We ran GFN1-xTB (tight binding) on Ga2Al3As5 (Cm) and found that its V/N is 22.6 Å3/atom.

When NaLiBe2P2 (No. 164) is calculated with B3PW91, the computed direct gap Eg,dir is 3.187 eV.